crystal	space group	case	theory	energy of formation [eV]
ZrPdIn$_5$	P4/mmm, no. 123	neutral In self-interstitial, 28-atom cell, from the pure elements	r2SCAN meta-GGA	2.17